First-principles data

Os₂Se₅ [C2/m, monoclinic] was studied in DFT-LDA (remark: doubtful), where its electronic density of states near the Fermi level (within about 0.2 eV) equals 0.490 states/eV per atom. Within MACE-MPA-0 (machine-learned potential), InGa2AuAs4 [Pmm2] is found to have an average volume per atom of 25.6 Å³ per atom.